Calculated properties

## Cd4Te3S (No. 215)
DFT-PBE results
theoretical VBM–CBM gap: 0.63 eV